Calculated properties

## Sr$_{2}$ZnPBi [P2$_{1}$/m, no. 11], (010) slab, film thickness 4.5 Å
HSE06 hybrid DFT results
surface formation energy: 0.66 J/m^2

## AgCrTiS$_{4}$ [P2/m, no. 10], Cd$_\text{Cr}$ defect, 1 out of 4
HSE06 hybrid DFT results
remark: doubtful: it includes the strain energy of another functional's geometry
energy of substitution: 3.05 eV

## TiNb2Mo5 [I4/mmm], Hf substituting for Ti, 1 in 4
SevenNet-l3i5 (machine-learned potential) results
energy of substitution: 0.43 eV

## Ga$_{7}$Te$_{10}$ [R32, no. 155], C$_\text{Ga}$ defect (site 1 of 3), 1 out of 14
PET-OMat-S+D3(BJ) (machine-learned potential) results
energy of substitution: 3.90 eV

## Mg2ZnO3 [P4/nmm], (100) surface, 9.0 Å film
HSE12s results
theoretical smallest valence-to-conduction band gap at the same k-point: 2.780 eV

## Al$_{8}$P$_{5}$BiAs$_{2}$ [Pm, no. 6]
DFT (PBEsol) results
formation enthalpy: -0.42 eV/atom

## NiAuIn2, (11-20) film, about 8 Å thick, with Al for the outermost In
r2SCAN meta-GGA results
work function Φ: 4.42 eV

## CeNi$_{2}$P$_{2}$ [I4/mmm, no. 139], (100) slab, film thickness 5.8 Å
HSE06 hybrid DFT results
remark: doubtful: it includes the strain energy of another functional's geometry
surface formation energy: 1.71 J/m^2

## MgC$_{2}$ [P4$_{2}$/mnm, no. 136], (100) slab, film thickness 3.9 Å
DFT (PBEsol) results
surface formation energy: 1.10 J/m^2

## Rh$_{3}$Ge$_{2}$ [P-3m1, no. 164], Si$_\text{Ge}$ defect, 1 out of 12
DFT (PBEsol) results
remark: doubtful
electronic DOS in a window of about ±0.4 eV centered on the Fermi energy: 0.311 states/eV per atom

## BaScIrO$_{6}$ [P312, no. 149], (11-20) slab, film thickness 5.3 Å
r2SCAN meta-GGA results
theoretical bandgap energy: 1.02 eV

## Au$_{2}$Cu [I4/mmm, no. 139], (001) slab, film thickness 11.0 Å
r2SCAN meta-GGA results
average nearest-neighbour interatomic distance: 2.674 Å
geometric slab thickness excluding atomic radii: 9.321 Å
minimum atomic pair distance r$_{min}$: 2.664 Å

## TiMnO$_{4}$ [P2$_{1}$/c, no. 14], N$_\text{O}$ defect (next to 1 Mn and 2 Ti), 1 out of 24
r2SCAN+rVV10 results
total magnetic moment per cell: 1 μB
maximum site-projected spin moment: 2.558 μB

## U$_{2}$Fe$_{2}$Sn [P4/mbm, no. 127], (100) slab, film thickness 3.6 Å
DFT-LDA results
work function Φ: 3.34 eV

## Ag$_{2}$Al [C2/m, no. 12]
HSE06 hybrid DFT results
electronic DOS in a window of about ±0.2 eV centered on the Fermi energy: 0.247 states/eV per atom

## sulphotsumoite (Bi$_{3}$Te$_{2}$S), Co$_\text{Bi}$ defect (next to 6 Te), 1 out of 18
r2SCAN+rVV10 results
length of lattice vector a: 4.288 Å
cell length c: 23.64 Å
mean distance between the dopant and its 6 nearest neighbours: 2.674 Å
volumetric strain based on volume per atom: -2.219 %

## Mn4Pd5Ag [P4/mmm]
DFT (PBEsol) results
remark: not the ground state
electronic DOS in a window of about ±0.4 eV centered on the Fermi energy: 0.456 states/eV per atom
spin polarization near the Fermi level: -23.09 %
elastic modulus C$_{11}$: 144.5 GPa
elastic modulus C$_{12}$: 186.3 GPa
elastic modulus C$_{13}$: 133.7 GPa
elastic modulus C$_{33}$: 194.4 GPa

## CrSbSe3 [Pnma]
rev-vdW-DF2 results
maximum site-projected spin moment: 2.952 μB

## Al$_{5}$PAsSb$_{3}$ [R3m, no. 160], (11-20) slab, film thickness 4.2 Å
HSE06 hybrid DFT results
electron affinity: 3.51 eV

## Au$_{2}$In$_{3}$Sb [P-4m2, no. 115]
r2SCAN meta-GGA results
length of lattice vector a: 4.701 Å
cell length c: 6.645 Å

## IrAg$_{2}$Zn$_{8}$ [Immm, no. 71], (010) slab, film thickness 10.1 Å
DFT (PBEsol) results
work function Φ: 4.48 eV

## LuSn$_{2}$, slab model of the (001) surface, thickness t ≈ 8 Å
vdW-DF-C09 results
electronic DOS in a window of about ±0.2 eV centered on the Fermi energy: 0.504 states/eV per atom

## Ag$_{2}$ZnIn [I4/mmm, no. 139], (100) slab, film thickness 4.1 Å
r2SCAN meta-GGA results
average nearest-neighbour interatomic distance: 2.756 Å
geometric slab thickness excluding atomic radii: 2.974 Å
minimum atomic pair distance r$_{min}$: 2.723 Å

## Sr4CaB3N6 [Im-3m], C substituting for N, 1 in 12
MS-B86bl results
remark: doubtful: it includes the strain energy of another functional's geometry
energy of substitution: 0.86 eV